{"compound": "iron cobalt platinum boride Fe2CoPtB2", "space_group": "Fmm2, No. 42", "system": "(110) slab, 7.4 Å thick film", "method": "HSE06", "net spin moment [μB/atom]": 1.19}
{"compound": "trirutile WV2O6 (001) surface", "system": "4.3 Å thick film", "method": "PBEsol", "net spin moment [μB/atom]": 0.43}
{"compound": "PbFCl-type gadolinium oxychloride (100) surface", "system": "9.7 Å thick film", "method": "PBEsol+D3(BJ)+U", "net spin moment [μB/atom]": 2.33}
{"compound": "NbVMn2 intermetallic", "space_group": "P4/mmm, No. 123", "system": "(110) slab, 6.2 Å thick film", "method": "r²SCAN", "remark": "doubtful", "net spin moment [μB/atom]": 0.58}
{"compound": "uranium copper antimonide UCuSb2", "space_group": "P4/nmm, No. 129", "method": "PBEsol", "net spin moment [μB/atom]": 0.58}
{"compound": "CrB-type manganese monoboride (100) surface", "system": "8.7 Å thick film", "method": "r²SCAN", "net spin moment [μB/atom]": 1.28}
{"compound": "TiCrMnAl intermetallic", "space_group": "F-43m, No. 216", "system": "(110) slab, 4.2 Å thick film", "method": "rMS-RPBEl", "remark": "doubtful", "net spin moment [μB/atom]": 1.36}
{"compound": "FePd3Cu intermetallic", "space_group": "Cmcm, No. 63", "system": "(110) slab, 7.6 Å thick film", "method": "HSE06", "net spin moment [μB/atom]": 0.84}
{"compound": "CoPt2Ni4", "space_group": "R3m", "method": "r²SCAN", "net spin moment [μB/atom]": 0.82}
{"compound": "nickel chloride (NiCl2)", "space_group": "P63mc, No. 186", "system": "two-dimensional crystal, 1L nanosheet", "method": "rVV10", "net spin moment [μB/atom]": 0.67}
{"compound": "cesium ruthenium oxide Cs4RuO4", "space_group": "I4/m, No. 87", "system": "(001) slab, 8.8 Å thick film", "method": "r²SCAN", "remark": "not the ground state", "net spin moment [μB/atom]": 0.22}
{"compound": "UAsTe (100) surface", "space_group": "P4/nmm, No. 129", "system": "8.1 Å thick film", "method": "r²SCAN", "net spin moment [μB/atom]": 0.68}